compound & space group & case & functional & remark & result \\
\hline
InCdBr3 & Pnma & (001) surface, 15.1 Å film & PBEsol & - & theoretical band gap Eg 1.87 eV \\
CuPdHf4 & P4/mmm, No. 123 & - & LDA & - & near-Fermi-level density of states (DOS, window half-width ≈ 0.4 eV) 0.648 states/eV per atom \\
Hg3CdSn4S8 & P-3m1, No. 164 & - & r2SCAN & - & calculated density 5.682 g/cc; average nearest-neighbour interatomic distance 2.845 Å; unit-cell edge length a 7.308 Å; c 9.134 Å; mean interatomic distance between mercury and its 12 nearest neighbouring atoms 3.697 Å; mean interatomic distance between cadmium and its 12 nearest neighbouring atoms 3.698 Å \\
Cu5Pt7 & P4mm, No. 99 & - & r2SCAN & - & E_f -0.11 eV atom⁻¹ \\
(001)-oriented SnIrY surface & Pnma, No. 62 & 4.0 Å film & r2SCAN & - & near-Fermi-level density of states (DOS, window half-width ≈ 0.2 eV) 0.314 states/eV per atom \\
AlGa2Ni2 & P-3m1, No. 164 & - & r2SCAN & - & unit-cell edge length a 4.015 Å; c 4.837 Å; calculated density 6.981 g/cc; average nearest-neighbour interatomic distance 2.414 Å; minimum distance between any two atoms 2.413 Å \\
(010)-oriented ZnAgAu6Ba2 surface & C2/m, No. 12 & 13.8 Å film & r2SCAN & - & surface energy per unit area 0.61 J/m² \\
β-Ge3N4 & P63/m & Ni substituting for Ge, 16.7% Ni & HSE06 & doubtful: the moment doesn't fit the electron count, so bands are partly filled on this k-mesh & theoretical occupied-unoccupied gap 0.000 eV; total spin moment per cell 2.5 Bohr magnetons; maximum site-projected spin moment 1.693 Bohr magnetons \\